Simulation summary

## EtOH adsorbed on bare anatase TiO2(001), coverage 0.78 per nm², reacted: split into C2H5O (on Ti) and H (on O), 1 O-H bond opened
ωB97M-V//r2SCAN+rVV10 results
remark: the real surface's reconstruction is left out; the surface is metastable, as it has a lower form; other products may be lower
reactive chemisorption energy, gas-phase reference (negative = exothermic): -2.33 eV

## H2O2 on Cl-terminated Si(111), all top-layer Si dangling bonds capped by Cl, coverage 0.87 per nm², reacted: split into OH2 (unbound) and O (on Si), 1 O-O and 1 O-H bonds opened and 1 O-H bond formed
rev-vdW-DF2//r2SCAN+rVV10 results
remark: not checked against measurements; other products may be lower
reactive chemisorption energy, gas-phase reference (negative = exothermic): -4.07 eV

## NF3/Ge(100)-(2×1) with OH and H on opposite ends of each dimer and every OH on the same side of the row, coverage 0.78 per nm², reacted: split into NF2 (on Ge) and F (on Ge), 1 F-N bond opened
rev-vdW-DF2//r2SCAN+rVV10 results
remark: not checked against measurements; other products may be lower
reactive chemisorption energy, gas-phase reference (negative = exothermic): -2.18 eV

## iPrOH adsorbed on hydroxylated wurtzite ZnO(0001), with 5.6 bridging OH per nm², coverage 0.92 per nm², reacted: split into C3H7O (on Zn) and H (on O), 1 O-H bond opened
rev-vdW-DF2//r2SCAN+rVV10 results
remark: not checked against measurements; the slab has an unscreened polarization field; other products may be lower
reactive chemisorption energy, gas-phase reference (negative = exothermic): -1.30 eV